Computed values

Within r2SCAN with HSE06 band edges, N on O's site in CaWO4 (I41/a) is found to have a zero-phonon line for electron capture in charge state 0 of 3.40 eV, a reorganization energy for electron capture by the q = 0 defect of 1.09 eV, an average phonon energy for electron capture in charge state 0 of 69 meV, a lower bound on the electron–phonon coupling strength (Huang–Rhys S) for electron capture at defect charge 0 of 15.7, a classical NMP barrier (e⁻ capture, initial charge state 0) of 1.23 eV and an emission peak energy for radiative electron capture in charge state 0 of 2.32 eV. Within r2SCAN with HSE06 band edges, vanadium replacing zinc in CdZnGe2P4 (#82) (remark: further charges may be stable) is found to have a zero-phonon line for electron capture in charge state +1 of 0.96 eV, a reorganization energy for electron capture by the q = +1 defect of 0.19 eV, an average phonon energy for electron capture in charge state +1 of 26 meV, a lower bound on the electron–phonon coupling strength (Huang–Rhys S) for electron capture at defect charge +1 of 7.3, a classical NMP barrier (e⁻ capture, initial charge state +1) of 0.81 eV and an emission peak energy for radiative electron capture in charge state +1 of 0.77 eV.